linear response in r²SCAN run on Zr-Cu-Zn compound ZrCu2Zn (#225) finished: electron-phonon coupling λ = 0.34
linear response in PBEsol run on silver subfluoride (Ag2F) finished: electron-phonon coupling λ = 0.26
linear response in r²SCAN run on Ca3Cu4Si4 (calcium copper silicide) (#71) finished: electron-phonon coupling λ = 0.43
linear response in PBEsol run on pyrite-type palladium diarsenide finished: electron-phonon coupling λ = 0.11
linear response in r²SCAN run on Nb3Al2C (P4132) finished: electron-phonon coupling λ = 0.29
linear response in r²SCAN run on Hf2Zr2N3 (hafnium zirconium nitride) (#12) finished: electron-phonon coupling λ = 0.51
linear response in r²SCAN run on CaGe2N2Sr2 (#11) finished: electron-phonon coupling λ = 0.18
linear response in r²SCAN run on Sc3ZrN4 (scandium zirconium nitride) (#221), spin-orbit: if heavy finished: electron-phonon coupling λ = 0.27
linear response in PBEsol run on Y-Ag-In compound Y6Ag2In (#71) finished: electron-phonon coupling λ = 0.47
linear response in PBEsol run on BaCd4Ge2 (barium cadmium germanide) (#65) finished: electron-phonon coupling λ = 0.40
linear response in r²SCAN run on Mg-In-Ga compound Mg4In5Ga (#2) finished: electron-phonon coupling λ = 0.61
linear response in r²SCAN run on Sc-Ru-In compound Sc2RuIn (#123) finished: electron-phonon coupling λ = 0.21
linear response in r²SCAN run on C2N3Ti8 (#166), spin-orbit: if heavy finished: electron-phonon coupling λ = 0.32
linear response in r²SCAN run on Y-Cd-In compound Y4CdIn3 (#123) finished: electron-phonon coupling λ = 0.24
linear response in r²SCAN run on HfZr4N (hafnium zirconium nitride) (#15) finished: electron-phonon coupling λ = 0.38
linear response in r²SCAN run on AlTi3N4 (Pm-3m) finished: electron-phonon coupling λ = 0.73